DFT results

When Al(CH3CH(CH2)CH3)3 adsorbed on Al-terminated RuAl(100) precovered with 14.9 Al per nm² (cell cross-section 1.61 nm^2) is calculated with optB88-vdW//rev-vdW-DF2 (remark: the same calculation in rev-vdW-DF2 missed its lab check on clean surfaces; an adsorbed state may be short-lived; the layer is metastable), the adsorption energy (negative values indicate binding) is -1.38 eV.
We ran r²SCAN on a Zn atom (bonded to 4 O; 3.74 Å from the defect) at interstitial H (charge -1; as a hydroxyl; nearest metals Ga at 2.4 Å, Zn at 2.6 Å, In at 2.8 Å, Zn at 3.3 Å and Zn at 3.4 Å) in low-density a-InGaZnO4 model with ρ = 4.75 g·cm⁻³ (remark: such values missed their lab check; a learned potential made the glass; metals trap two of the electrons, and in HSE06 such forms are almost never as stable as charge +1; includes a lasting rearrangement of the glass) and found that its ⁶⁷Zn quadrupolar coupling constant C_Q is -9.3 MHz and its EFG asymmetry parameter η is 0.72.
When B2 ScAg (Pm-3m) is calculated with r2SCAN+SOC + Boltzmann transport (remark: the same calculation in r2SCAN missed its lab check), the resistivity due to electron-phonon scattering at 295 K is 20.2 μΩ cm, the resistivity due to electron-phonon scattering at 373 K is 25.7 μΩ cm and the resistivity due to electron-phonon scattering at 673 K is 46.6 μΩ cm.
When the complex formed by a substitutional silicon impurity at the hafnium site and a nitrogen interstitial in monoclinic HfO2 (ground-state configuration in each charge state) is calculated with DD-r2SCAN (remark: the supercell may bias an open shell's anisotropy; not checked against measurements), the P_min (q = +2, E_F at VBM), lowest principal value of the elastic dipole tensor P_ij (P > 0 for expansion) is -3.7 eV, the second-largest principal value of the elastic dipole tensor P_ij at q = +2 with the Fermi level at the valence band edge (positive sign for expansion) is 9.0 eV and the largest principal value of the elastic dipole tensor in charge state +2 with the Fermi level at the VBM (positive for lattice expansion) is 19.5 eV.